First-principles data

Calculations on NiRu2W [P4/mmm, no. 123] with DFT-PBEsol yield a c13 of 261.7 GPa, a c33 of 453.5 GPa, a c44 of 215.0 GPa, a VRH Poisson's ratio of 0.278, a longitudinal wave velocity of the polycrystalline aggregate of 6.200 km s⁻¹ and a v_t (polycrystal) of 3.437 km s⁻¹.
With DFT-PBEsol, we obtain for LiBSe2 [I-42d] a c13 of 48.25 GPa, a c33 of 65.37 GPa, a c44 of 44.10 GPa, a VRH Poisson's ratio of 0.293, a longitudinal wave velocity of the polycrystalline aggregate of 4.761 km s⁻¹ and a v_t (polycrystal) of 2.575 km s⁻¹.
With DFT-r2SCAN, we obtain for RbKNaAs [P63mc] a c13 of 9.09 GPa, a c33 of 22.92 GPa, a c44 of 9.15 GPa, a VRH Poisson's ratio of 0.242, a longitudinal wave velocity of the polycrystalline aggregate of 3.316 km s⁻¹ and a v_t (polycrystal) of 1.933 km s⁻¹.
With vdW-DF-cx, we obtain for Sc2HfPd [P4/mmm] a c13 of 76.66 GPa, a c33 of 123.0 GPa, a c44 of 62.65 GPa, a VRH Poisson's ratio of 0.292, a longitudinal wave velocity of the polycrystalline aggregate of 4.548 km s⁻¹ and a v_t (polycrystal) of 2.467 km s⁻¹.